Calculated properties

Within DFT-PBE, the molybdenum vanadium selenide MoVSe4 (space group Pc) (in the ZrVSe4 lattice) is found to have a density of electronic states g(E) within roughly 0.4 eV on either side of the Fermi level of 0.742 states/eV per atom, a spin polarisation near the Fermi level of 30.83 % and a largest atomic spin magnetic moment of 1.607 μ_B.

Within PET-MAD-S 1.6 (machine-learned potential), Pb3CdS4 (space group R-3m) is found to have a lowest Γ-point phonon frequency excluding acoustic modes (imaginary reported as negative) of 36.78 cm⁻¹.